[evGW0 from PBE] NaCu3TiS4 (space group P-43m): least direct gap by evGW0 = 3.10 eV